Calculated properties

Compound	Space group	Case	Theory	Vibrational wavenumber in the harmonic approximation using a cell with 70 sites and a single k point [1/cm]
hexagonal La2O3	P-3m1	interstitial H, charge -1, D3d symmetry, local vibrational mode: the highest of 3, 2-fold degenerate	HSE06 at r2SCAN's lattice	1032